Calculated properties

We ran r²SCAN on Cu on Al's site paired with one Al vacancy in CuAl (C2/m) (cell with β = 125°) (remark: this method missed its lab check on diffusion in compounds; its lowest form is Cu vacancy plus 2 × Cu on Al's site; a lower path may exist) and found that its Em (∥ a) is 1.57 eV, its total activation enthalpy of diffusion along [100], ΔHf + ΔHm, at stoichiometry and 300 °C is 2.92 eV, its activation energy for a-axis migration, measured from the lowest-lying metastable configuration on the path is 1.40 eV, its migration barrier along b is 1.24 eV, its activation energy Q for diffusion ∥ b, defect formation energy plus migration barrier, stoichiometric compound at 300 °C is 2.59 eV and its saddle-point energy relative to the unreconstructed defect, along b is 1.07 eV.
We ran r²SCAN on the Al self-interstitial diffusing along a grain boundary in CsCl-type RuAl (Σ5 symmetric tilt, (210) plane, [001] axis) (remark: not checked against measurements) and found that its diffusion barrier along [001] is 1.16 eV and its diffusion barrier along [1-20] is 2.91 eV.
We ran r²SCAN on the Pd surface vacancy on Fe2P-structured Pd2Si(10-10) with mixed Pd–Si termination (without reconstruction, thermodynamically most stable termination) (remark: this method missed its lab check on pure metals' adatoms; the crystal distorts easily, so it may depend on the cell) and found that its diffusion barrier Em along [001] is 0.58 eV and its activation energy for diffusion along [001] (formation + migration), stoichiometric crystal at 300 °C is 0.88 eV.
When the Rh surface vacancy on MnP-structured RhSi(010) with mixed Rh–Si termination (without surface reconstruction) is calculated with r²SCAN (remark: this method missed its lab check on pure metals' adatoms), the diffusion barrier Em along [100] is 1.01 eV and the activation energy for diffusion along [100] (formation + migration), stoichiometric crystal at 300 °C is 1.81 eV.
We ran GGA-PBEsol on the Al vacancy on Al/Ni-terminated CsCl-type NiAl(110) (ideal cut) (remark: the same calculation in r2SCAN missed its lab check on pure metals' adatoms) and found that its diffusion barrier Em along [001] is 1.11 eV, its activation energy for diffusion along [001] (formation + migration), stoichiometric crystal at 300 °C is 2.82 eV, its migration barrier across [001] is 1.78 eV and its total activation energy of diffusion (E_form + E_mig), direction perpendicular to [001], stoichiometric crystal at 300 °C is 3.48 eV.
When the Al adatom on an Os2Al3-type Ru2Al3(110) surface terminated by both Al and Ru atoms (without surface reconstruction) is calculated with r²SCAN (remark: this method missed its lab check on pure metals' adatoms; a lower path may exist; this ideal face wouldn't be stable in equilibrium; uses lower magnetic states in which it wasn't relaxed), the migration barrier across [-110] is 2.49 eV.
When diffusion of the pair of substitutional O and a vacancy on N sites in bulk rock-salt TiN is calculated with GGA-PBEsol (remark: not checked against measurements), the migration energy (Em) is 3.36 eV.
We ran RPBE on r2SCAN geometries on Ni migration by the vacancy mechanism in TiSi2 (Fddd) (on Ti's site, paired with a vacancy of Ti, axes a < b < c) (remark: not checked against measurements; an upper bound; may be too low, as another hop didn't converge; activation energies built on it missed their lab check) and found that its diffusion barrier along [110] is 3.81 eV and its highest transition-state energy among the impurity hops, referenced to the ground-state impurity–vacancy complex is 2.80 eV.